First-principles data

When monoclinic Ca$_{2}$SiSe$_{2}$S$_{2}$ (Cc, No. 9) is calculated with r2SCAN+D3(BJ) (remark: doubtful: it includes the strain energy of another functional's geometry), the ΔH$_{mix}$ relative to Ca$_{2}$SiS$_{4}$ (Ama2) and Ca$_{2}$SiSe$_{4}$ (Ama2) is -6.875 meV/atom.
When monoclinic Ca$_{4}$Si$_{2}$Se$_{7}$S (Pm, No. 6) is calculated with r2SCANh (remark: doubtful: it includes the strain energy of another functional's geometry), the ΔH$_{mix}$ relative to Ca$_{2}$SiS$_{4}$ (Ama2) and Ca$_{2}$SiSe$_{4}$ (Ama2) is -7.294 meV/atom.